First-principles data

Calculations on a neutral missing W atom (v_W) (site 1 of 3) in monoclinic Mo1 Nb3 W3 (Cm, No. 8) (28-atom supercell, elemental reference states) with r²SCAN yield a formation energy of 3.9 eV.

Calculations on neutral Al on the Ga site (Al_Ga) (site 2 of 2) in rhombohedral Al1 Ga6 Sb7 (R3, No. 146) (28-atom supercell, elemental reference states) with r²SCAN yield a formation energy of 0.0 eV.

With HSE06, we obtain for a neutral missing Zn atom (v_Zn) (13-fold site) in tetragonal Hf1 Pd1 Zn4 (P4/mmm, No. 123) (24-atom supercell, elemental reference states) (remark: doubtful: it includes the strain energy of another functional's geometry) a formation energy of 1.3 eV.

With PBEsol, we obtain for a neutral missing Fe atom (v_Fe) in langasite Ba3Fe3Si2TaO14 (46-atom supercell, elemental reference states) (remark: not the ground state; doubtful: two programs disagree under PBEsol) a formation energy of 4.1 eV.

With LDA, we obtain for a neutral missing Mo atom (v_Mo) (next to 4 Se and 2 Te) in orthorhombic Mo1 Se2 Te2 W1 (Pmm2, No. 25) (24-atom supercell, elemental reference states) (remark: doubtful: it includes the strain energy of another functional's geometry) a formation energy of 4.5 eV.

With GAM, we obtain for neutral B on the Ga site (B_Ga) in tetragonal B2 Ga1 Rh5 Sc2 (P4/mbm, No. 127) (40-atom supercell, elemental reference states) (remark: doubtful: it includes the strain energy of another functional's geometry) a formation energy of 2.5 eV.

Calculations on a neutral Al vacancy in Ti2Ru2NiAl (P3m1) (36-atom cell, from the pure elements) with r²SCAN+rVV10 yield a formation energy of 3.3 eV.

With optPBE-vdW, we obtain for a neutral missing Pt atom (v_Pt) (next to 4 Pt and 8 Zn) in tetragonal Au1 Pt3 Zn2 (P4/mmm, No. 123) (24-atom supercell, elemental reference states) (remark: doubtful: it includes the strain energy of another functional's geometry) a formation energy of 0.8 eV.

With r²SCAN+SOC, we obtain for neutral Ca on the Zr site (Ca_Zr) in monoclinic As4 Ca1 Y2 Zr1 (P2/m, No. 10) (32-atom supercell, elemental reference states) (remark: doubtful: it includes the strain energy of another functional's geometry) a formation energy of 0.9 eV.

With PBEsol, we obtain for a neutral missing Se atom (v_Se) (site 2 of 2) in monoclinic Cd2 S2 Se1 Zn1 (Cm, No. 8) (24-atom supercell, elemental reference states) (remark: doubtful: it relaxed to a cell whose proportions differ from the given one's by over 8%) a formation energy of 2.3 eV.

Calculations on a neutral missing O atom (v_O) (site 1 of 4) in monoclinic Cu2 H2 Na1 O10 Se2 (C2/m, No. 12) (34-atom supercell, elemental reference states) with LDA (remark: doubtful: it includes the strain energy of another functional's geometry) yield a formation energy of 3.1 eV.

With LDA, we obtain for a neutral missing Br atom (v_Br) (20-fold site) in orthorhombic Ag1 Bi3 Br2 O4 (Amm2, No. 38) (30-atom supercell, elemental reference states) a formation energy of 3.3 eV.